Simulation summary

polar orthorhombic (Pca21) Hf0.5Zr0.5O2 with La on 6.25% of the cation sites and W on 3.12% of the cation sites, stress-free, one quasi-random Zr15Hf14La2WO64 cell by LDA => average clamped static dielectric constant 24.9, static dielectric constant for E ∥ a (long axis), clamped cell 21.7, ε22^S (static) 27.6, static dielectric constant along the polar c axis at fixed strain 25.3
P21/c monoclinic phase of Hf0.25Zr0.75O2 with Ti dopants occupying 6.25% of cation sites, fully relaxed, single Zr23Hf7Ti2O64 SQS by r2SCAN+rVV10 => average clamped static dielectric constant 20.5, minimum principal value of the static relative permittivity tensor at fixed strain 16.2, intermediate principal value of the clamped static dielectric tensor 21.5, largest eigenvalue of the static dielectric tensor at fixed strain 23.6
polar orthorhombic (Pca21) Hf0.5Zr0.5O2 with Al on 12.5% of the cation sites and Mo on 6.25% of the cation sites, stress-free, one quasi-random Hf13Zr13Al4Mo2O64 cell by PBEsol => average clamped static dielectric constant 27.6, static dielectric constant for E ∥ a (long axis), clamped cell 21.0, ε22^S (static) 30.9, static dielectric constant along the polar c axis at fixed strain 30.9
monoclinic (P21/c) Hf0.5Zr0.5O2 with Sn on 6.25% of the cation sites, clamped to the polar phase's (111) plane at -2% biaxial strain, in its own lowest orientation, one quasi-random Hf15Zr15Sn2O64 cell by LDA (remark: not checked against measurements; the monoclinic phase is strongly distorted) => average clamped static dielectric constant 21.1, clamped static ε⊥, with the long axis at approx. 55° and the twofold axis at approx. 55° to the film normal and the normal within its acute angle 20.3, ⟨ε∞⟩ 5.11, minimum principal value of the static relative permittivity tensor at fixed strain 15.8, intermediate principal value of the clamped static dielectric tensor 20.5, largest eigenvalue of the static dielectric tensor at fixed strain 26.9
NaCl-type MgO supercell (16 f.u.) with 1 Al substituting for Mg and 1 N substituting for O, most stable ordering found, relaxed to zero stress, space group I4mm, pc axes ordered a ≤ b ≤ c, single domain at 0 K, clamped lattice by LDA (remark: the same calculation in r2SCAN+rVV10 missed its lab check; r2SCAN+rVV10 misses the rise in permittivity seen in real (Be,Mg)O films) => ⟨εs⟩ 10.6, static dielectric tensor component εaa 10.4, static dielectric tensor component εbb 10.7, static dielectric constant along c 10.7
Hf0.5Zr0.5O2:(Y,P) in the polar Pca2₁ phase, on 3.12% and 3.12% of cation sites respectively, fully relaxed, single Hf15Zr15YPO64 SQS by PBEsol => average clamped static dielectric constant 24.5, static dielectric constant for E ∥ a (long axis), clamped cell 21.3, ε22^S (static) 26.2, static dielectric constant along the polar c axis at fixed strain 26.1
ZrO2 in the tetragonal P42/nmc structure with Y replacing 3.12% of the cations and H replacing 1.56% of the anions, fully relaxed, single Zr31YO63H SQS by PBEsol (remark: the same calculation in r2SCAN+rVV10 missed its lab check) => average clamped static dielectric constant 50.4, minimum principal value of the static relative permittivity tensor at fixed strain 19.9, intermediate principal value of the clamped static dielectric tensor 65.4, largest eigenvalue of the static dielectric tensor at fixed strain 65.8
HfO2 (polar orthorhombic, No. 29) doped with Sc on 6.25% of cation sites and H on 3.12% of anion sites, fully relaxed, single Hf30Sc2O62H2 SQS by r2SCAN+rVV10 => average clamped static dielectric constant 20.6, static dielectric constant for E ∥ a (long axis), clamped cell 18.4, ε22^S (static) 21.8, static dielectric constant along the polar c axis at fixed strain 21.6
polar orthorhombic (Pca21) HfO2 with Al on 3.12% of the cation sites and P on 3.12% of the cation sites, stress-free, one quasi-random Hf30AlPO64 cell by PBEsol (remark: a more distorted form of the stress-free polar phase is lower) => average clamped static dielectric constant 23.3, static dielectric constant for E ∥ a (long axis), clamped cell 19.8, ε22^S (static) 25.0, static dielectric constant along the polar c axis at fixed strain 25.0
polar orthorhombic HfO2 (space group Pca2_1) with compensating V_O on 1.56% of O sites and Y on 6.25% of cation sites, the dopants filling adjacent cation planes normal to the b axis in turn, Hf30Y2O63 cell at its equilibrium lattice parameters by r²SCAN => average clamped static dielectric constant 22.1, static dielectric constant for E ∥ a (long axis), clamped cell 19.3, ε22^S (static) 23.4, static dielectric constant along the polar c axis at fixed strain 23.6
perovskite SrZrO3 with 2 interstitial H and 1 Sr vacancy in 8 formula units, lowest arrangement found, stress-free, space group Pm, pseudocubic axes a ≤ b ≤ c, single domain at 0 K and fixed strain by LDA (remark: the same calculation in r2SCAN+rVV10 missed its lab check; the cell is polar, so this may be a frozen ferroelectric's response) => ⟨εs⟩ 30.8, static dielectric tensor component εaa 30.8, static dielectric tensor component εbb 32.7, static dielectric constant along c 28.8
BaTiO3 perovskite with 2 Na on Ba sites and 1 oxygen vacancy per 8 f.u., stress-free Pm cell, most stable ordering found, pseudocubic frame with a ≤ b ≤ c, single-domain state at 0 K, strain held fixed by PBEsol (remark: the same calculation in r2SCAN+rVV10 missed its lab check; a very soft mode makes the permittivity uncertain along one axis; the cell is polar, so this may be a frozen ferroelectric's response) => ⟨εs⟩ 161, static dielectric tensor component εaa 398, static dielectric tensor component εbb 56.6, static dielectric constant along c 28.6
HfO2:(Ca,Mo) in the polar Pca2₁ phase, on 3.12% and 3.12% of cation sites respectively, fully relaxed, single Hf30CaMoO64 SQS by HSE06 => average clamped static dielectric constant 22.6, static dielectric constant for E ∥ a (long axis), clamped cell 19.3, ε22^S (static) 24.1, static dielectric constant along the polar c axis at fixed strain 24.4
rutile TiO2–ZrO2 with (100) superlattice ordering, stress-free stack of alternating 7- and 1-cation-plane slabs, P2/m, ideal rutile coordinate system, evaluated for one domain at 0 K and constant strain by LDA (remark: the same calculation in r2SCAN+rVV10 missed its lab check; the rutile cell can't hold a distortion that may lower it; functionals disagree on whether it's polar; undoped rutile TiO2 comes out much too soft) => ⟨εs⟩ 470, out-of-plane εs 142, static dielectric tensor component εaa 142, static dielectric tensor component εbb 176, static dielectric constant along c 1090
tetragonal (P42/nmc) Hf0.75Zr0.25O2:Mg with Mg at a cation-site fraction of 3.12% and compensating V_O at an O-site fraction of 1.56%, fully relaxed, single Hf23Zr8MgO63 SQS by LDA (remark: the same calculation in r2SCAN+rVV10 missed its lab check; functionals disagree widely) => average clamped static dielectric constant 48.3, minimum principal value of the static relative permittivity tensor at fixed strain 19.7, intermediate principal value of the clamped static dielectric tensor 62.1, largest eigenvalue of the static dielectric tensor at fixed strain 63.3
tetragonal (P42/nmc) ZrO2 with Zn on 6.25% of the cation sites and W on 6.25% of the cation sites, stress-free, one quasi-random Zr28Zn2W2O64 cell by HSE06 (remark: the same calculation in r2SCAN+rVV10 missed its lab check; the tetragonal cell is distorted, and is tetragonal only on average) => average clamped static dielectric constant 45.4, minimum principal value of the static relative permittivity tensor at fixed strain 19.8, intermediate principal value of the clamped static dielectric tensor 46.5, largest eigenvalue of the static dielectric tensor at fixed strain 69.9
Hf0.5Zr0.5O2:(Sr,Ta) in the polar Pca2₁ phase, on 3.12% and 6.25% of cation sites respectively, fully relaxed, single Zr15Hf14Ta2SrO64 SQS by PBEsol => average clamped static dielectric constant 25.1, static dielectric constant for E ∥ a (long axis), clamped cell 22.1, ε22^S (static) 27.9, static dielectric constant along the polar c axis at fixed strain 25.2
perovskite-type BaTiO3 in which neodymium replaces 6 of the barium atoms and aluminum replaces 6 of the titanium atoms in 8 formula units, one quasi-random cell, stress-free, space group Ama2, pseudocubic axes a ≤ b ≤ c, single domain at 0 K and fixed strain by r2SCAN+rVV10 with PBEsol's Born charges and ε∞ (remark: this method missed its lab check) => ⟨εs⟩ 32.9, static dielectric tensor component εaa 36.6, static dielectric tensor component εbb 31.0, static dielectric constant along c 31.0
perovskite-type SrZrO3 co-doped on the Zr sublattice with 1 Y and 1 Ta per 8 formula units, most stable ordering found, relaxed to zero stress, space group P-1, pc axes ordered a ≤ b ≤ c, single domain at 0 K, clamped lattice by LDA (remark: the same calculation in r2SCAN+rVV10 missed its lab check) => ⟨εs⟩ 36.8, static dielectric tensor component εaa 42.2, static dielectric tensor component εbb 37.8, static dielectric constant along c 30.5
monoclinic Hf0.5Zr0.5O2, space group P21/c, with Y on 6.25% and W on 3.12% of cation sites, fully relaxed, single Zr15Hf14Y2WO64 SQS by r²SCAN => average clamped static dielectric constant 19.6, minimum principal value of the static relative permittivity tensor at fixed strain 15.9, intermediate principal value of the clamped static dielectric tensor 20.4, largest eigenvalue of the static dielectric tensor at fixed strain 22.4
tetragonal (P42/nmc) ZrO2 with Y on 6.25% of the cation sites and W on 3.12% of the cation sites, stress-free, one quasi-random Zr29Y2WO64 cell by HSE06 (remark: the same calculation in r2SCAN+rVV10 missed its lab check) => average clamped static dielectric constant 40.3, minimum principal value of the static relative permittivity tensor at fixed strain 21.9, intermediate principal value of the clamped static dielectric tensor 45.1, largest eigenvalue of the static dielectric tensor at fixed strain 53.8
Hf0.5Zr0.5O2:(Ba,Nb) in the polar Pca2₁ phase, on 6.25% and 12.5% of cation sites respectively, fully relaxed, single Hf13Zr13Nb4Ba2O64 SQS by r2SCAN+rVV10 => average clamped static dielectric constant 26.6, static dielectric constant for E ∥ a (long axis), clamped cell 23.5, ε22^S (static) 28.9, static dielectric constant along the polar c axis at fixed strain 27.3
monoclinic (P21/c) ZrO2 with Al on 6.25% of the cation sites and Cl on 3.12% of the anion sites, stress-free, one quasi-random Zr30Al2O62Cl2 cell by HSE06 => average clamped static dielectric constant 19.2, minimum principal value of the static relative permittivity tensor at fixed strain 16.6, intermediate principal value of the clamped static dielectric tensor 19.9, largest eigenvalue of the static dielectric tensor at fixed strain 21.1
P21/c HfO2 with S substituting for 6.25% of the anions, Hf32O60S4 cell at its equilibrium lattice parameters by HSE06 => average clamped static dielectric constant 19.2, minimum principal value of the static relative permittivity tensor at fixed strain 16.7, intermediate principal value of the clamped static dielectric tensor 19.6, largest eigenvalue of the static dielectric tensor at fixed strain 21.2
B1-MgO/B1-ZnO (110) superlattice, 2 and 1 cation planes in turn, stress-free, space group Immm, pseudocubic axes a ≤ b, single domain at 0 K and fixed strain by LDA (remark: not checked against measurements; r2SCAN+rVV10 misses the rise in permittivity seen in real (Be,Mg)O films) => ⟨εs⟩ 12.9, out-of-plane εs 12.2, static dielectric tensor component εaa 13.0, static dielectric tensor component εbb 13.0, static dielectric constant along c 12.7
tetragonal (P42/nmc) Hf0.75Zr0.25O2:Ba with Ba at a cation-site fraction of 6.25% and compensating V_O at an O-site fraction of 3.12%, fully relaxed, single Hf23Zr7Ba2O62 SQS by PBEsol (remark: the same calculation in r2SCAN+rVV10 missed its lab check; the tetragonal cell is distorted, and is tetragonal only on average; linear only in small fields) => average clamped static dielectric constant 29.8, minimum principal value of the static relative permittivity tensor at fixed strain 24.7, intermediate principal value of the clamped static dielectric tensor 29.7, largest eigenvalue of the static dielectric tensor at fixed strain 35.0
monoclinic (P21/c) ZrO2 where Al occupies 3.12% of the cation sites and Cl occupies 1.56% of the anion sites, fully relaxed, single Zr31AlO63Cl SQS by r²SCAN => average clamped static dielectric constant 19.9, minimum principal value of the static relative permittivity tensor at fixed strain 16.7, intermediate principal value of the clamped static dielectric tensor 20.7, largest eigenvalue of the static dielectric tensor at fixed strain 22.3
perovskite SrTiO3 with 1 Na for Sr and 1 Nb for Ti in 8 formula units, one quasi-random cell, stress-free, space group Cm, pseudocubic axes a ≤ b ≤ c, single domain at 0 K and fixed strain by PBEsol (remark: the same calculation in r2SCAN+rVV10 missed its lab check; a very soft mode makes the permittivity uncertain along one axis; the cell is polar, so this may be a frozen ferroelectric's response; omits the quantum motion that keeps real SrTiO3 non-polar) => ⟨εs⟩ 138, static dielectric tensor component εaa 106, static dielectric tensor component εbb 154, static dielectric constant along c 154
Y-doped, O-deficient anatase TiO2 (2 Y_Ti + 1 V_O in 24 f.u.), lowest-energy ordering among those searched, stress-free, space group Pm, ideal anatase axes with a ≤ b, single domain at 0 K, strain fixed by LDA (remark: the same calculation in r2SCAN+rVV10 missed its lab check; a very soft mode makes the permittivity uncertain along one axis; functionals disagree over twofold along one direction) => ⟨εs⟩ 94.4, static dielectric tensor component εaa 47.0, static dielectric tensor component εbb 211, static dielectric constant along c 24.7
perovskite-type CaTiO3 co-doped on the Ti sublattice with 1 Zn and 2 Ta per 8 formula units, 0 K clamped monodomain response, lowest-energy atomic arrangement found, zero-stress geometry in P1, axes apc ≤ bpc ≤ cpc by PBEsol (remark: the same calculation in r2SCAN+rVV10 missed its lab check; the cell is polar, so this may be a frozen ferroelectric's response; r2SCAN+rVV10 overestimates undoped CaTiO3's permittivity) => ⟨εs⟩ 126, static dielectric tensor component εaa 151, static dielectric tensor component εbb 165, static dielectric constant along c 62.6
monoclinic ZrO2, space group P21/c, with Mg on 6.25% and Nb on 12.5% of cation sites, fully relaxed, single Zr26Nb4Mg2O64 SQS by LDA => average clamped static dielectric constant 20.6, minimum principal value of the static relative permittivity tensor at fixed strain 16.9, intermediate principal value of the clamped static dielectric tensor 21.5, largest eigenvalue of the static dielectric tensor at fixed strain 23.6
La–Si co-doped polar o-phase HfO2 (Pca2_1) with La on 12.5% and Si on 6.25% of cation sites, compensated by vacancies on 3.12% of O sites, fully relaxed, single Hf26La4Si2O62 SQS by PBEsol => average clamped static dielectric constant 24.8, static dielectric constant for E ∥ a (long axis), clamped cell 23.0, ε22^S (static) 26.7, static dielectric constant along the polar c axis at fixed strain 24.8